First-principles data

[a model fitted to full electron-phonon transport (PBEsol, on bands fitted to HSE06's, with spin-orbit coupling)] 1T-PtS2 (space group P-3m1), carriers: electrons: n-type PF_max = 52 μW/(cm K²)
[a model fitted to full electron-phonon transport (PBEsol, on bands fitted to HSE06's)] NaSiB3 (space group Pnma), carriers: electrons: n-type PF_max = 15 μW/(cm K²)